DFT results

- bilayer with ScOBr on top of CdPSe<sub>3</sub>: HSE06 with r2SCAN's spin-orbit shift computed bandgap of CdPSe<sub>3</sub> 2.37 eV, computed bandgap of ScOBr 4.83 eV
- Mo0.25W0.75Te2 on WSSe: HSE06 with r2SCAN's spin-orbit shift computed bandgap of WSSe 1.90 eV, computed bandgap of Mo<sub>0.25</sub>W<sub>0.75</sub>Te<sub>2</sub> 1.22 eV
- bilayer with PdS<sub>2</sub> on top of WSeTe: HSE06 with r2SCAN's spin-orbit shift computed bandgap of WSeTe 1.49 eV, computed bandgap of PdS<sub>2</sub> 2.21 eV
- PbFI on PdSe2: HSE06 with r2SCAN's spin-orbit shift computed bandgap of PdSe<sub>2</sub> 2.25 eV, computed bandgap of PbFI 2.77 eV
- bilayer with CdCl<sub>2</sub> on top of CdPSe<sub>3</sub>: HSE06 with r2SCAN's spin-orbit shift computed bandgap of CdPSe<sub>3</sub> 2.37 eV, computed bandgap of CdCl<sub>2</sub> 5.39 eV
- BiOCl on ZrSe2: HSE06 with r2SCAN's spin-orbit shift computed bandgap of ZrSe<sub>2</sub> 1.08 eV, computed bandgap of BiOCl 3.51 eV
- bilayer with HfS<sub>2</sub> on top of PtSeS: HSE06 with r2SCAN's spin-orbit shift computed bandgap of PtSeS 2.11 eV, computed bandgap of HfS<sub>2</sub> 2.01 eV
- BiOCl on WSeS: HSE06 with r2SCAN's spin-orbit shift computed bandgap of WSeS 1.90 eV, computed bandgap of BiOCl 3.51 eV
- GaS on ZrNCl: HSE06 with r2SCAN's spin-orbit shift computed bandgap of ZrNCl 2.88 eV, computed bandgap of GaS 3.30 eV
- bilayer with Mo<sub>x</sub>W<sub>1−x</sub>S<sub>2</sub> (x = 0.5) on top of MoTe<sub>2</sub>: HSE06 with r2SCAN's spin-orbit shift computed bandgap of MoTe<sub>2</sub> 1.37 eV, computed bandgap of Mo<sub>0.5</sub>W<sub>0.5</sub>S<sub>2</sub> 2.05 eV
- bilayer with InSe on top of SnS: HSE06 with r2SCAN's spin-orbit shift computed bandgap of SnS 2.13 eV, computed bandgap of InSe 2.39 eV
- MoTe2 on HgI2: HSE06 with r2SCAN's spin-orbit shift computed bandgap of HgI<sub>2</sub> 2.56 eV, computed bandgap of MoTe<sub>2</sub> 1.37 eV